Simulation summary

amorphous HfO2 with 6.7 OH per 100 Å² of surface, reaction O-[C3H9Si]* + Hf(NEtMe)4 → O-Hf(NEtMe)3* + [C3H9Si]NEtMe (Hf(NEtMe)4 = tetrakis(ethylmethylamido)hafnium) at a full inhibitor layer of (dimethylamino)trimethylsilane (bound by SiMe3(NMe2) + H* → SiC3H9* + C2H7N; 2.5 per nm²), less one molecule per cell,, at a gas pressure of 10 Pa, in a 1.19 nm² simulation cell by transition-state theory on optB88-vdW//r2SCAN+rVV10 (remark: not checked against measurements; crowded by its periodic images; one patch of a glass that a learned potential made; other bonds change too; with estimated vibrations) -> log10 of the net rate per site in s⁻¹, ignoring competing reactions (150 °C) -8.3, log10 of the net rate per site in s⁻¹, ignoring competing reactions (250 °C) -7.5, log10 of the net rate per site in s⁻¹, ignoring competing reactions (350 °C) -7.7
clean (001) surface of C54-TiSi2, reaction [C2H5O]* + HfCl4 → Cl* + [C2H5O]HfCl3 at a full inhibitor layer of ethanol (bound by EtOH → C2H5O* + H*; 5.1 per nm²), at a gas pressure of 10 Pa, in a 1.57 nm² simulation cell by transition-state theory on r2SCAN+rVV10 (remark: not checked against measurements; the slab has a lower form; with estimated vibrations) -> log10 of the net rate per site in s⁻¹, ignoring competing reactions (150 °C) -5.2, log10 of the net rate per site in s⁻¹, ignoring competing reactions (250 °C) -4.4, log10 of the net rate per site in s⁻¹, ignoring competing reactions (350 °C) -3.7